Y3Sb2As in #139 by r2SCAN+rVV10 -> bandgap calculated with spin–orbit coupling (SOC) 0.00 eV
MnTeO2 in #166 by r2SCAN+U -> bandgap calculated with spin–orbit coupling (SOC) 0.00 eV
LaMgAuSn in #216 by r2SCAN meta-GGA -> bandgap calculated with spin–orbit coupling (SOC) 0.00 eV
AcSiI in P-3m1 by HSE06 hybrid DFT -> bandgap calculated with spin–orbit coupling (SOC) 0.00 eV
GdY2PdPt2In3 in #38 by r2SCAN meta-GGA -> bandgap calculated with spin–orbit coupling (SOC) 0.00 eV
Ag2SnSe2 in R-3m by r2SCAN meta-GGA -> bandgap calculated with spin–orbit coupling (SOC) 0.00 eV
MgPd7Pt4 in #2 by r2SCAN meta-GGA -> bandgap calculated with spin–orbit coupling (SOC) 0.00 eV
Co2NiPt9 in P4/mmm by r2SCAN meta-GGA -> bandgap calculated with spin–orbit coupling (SOC) 0.00 eV
Lu2Os2Si2C in C2/m by r2SCAN meta-GGA -> bandgap calculated with spin–orbit coupling (SOC) 0.00 eV
Li4Sc3InS8 in #166 by HSE06 hybrid DFT -> bandgap calculated with spin–orbit coupling (SOC) 2.28 eV
K4MgU3N8 in #166 by HSE06 hybrid DFT -> bandgap calculated with spin–orbit coupling (SOC) 2.32 eV
Hf3Re2Zn in P4/mmm by r2SCAN meta-GGA -> bandgap calculated with spin–orbit coupling (SOC) 0.00 eV
Ni4Pt4Cu5 in #87 by r2SCAN meta-GGA -> bandgap calculated with spin–orbit coupling (SOC) 0.00 eV
Fe4Rh4Pt5 in #87 by r2SCAN meta-GGA -> bandgap calculated with spin–orbit coupling (SOC) 0.00 eV
Y3Ir8Cu in #160 by r2SCAN meta-GGA -> bandgap calculated with spin–orbit coupling (SOC) 0.00 eV
Hf3TiSb2As2 in #156 by r2SCAN meta-GGA -> bandgap calculated with spin–orbit coupling (SOC) 0.00 eV